Calculations on orthorhombic GeSnO₄ (Cmmm) with revPBE yield a calculated direct band gap of 0.596 eV.
Calculations on Ga6AsSb5 (Cm) with WC yield a mean atomic volume of 28 Å^3/atom.